HSE06@PBE run on HfSnSSe3 (No. 156), biaxial ε_∥ = -3%, (0001) plane finished: calculated smallest valence-to-conduction band gap at the same k-point = 1.491 eV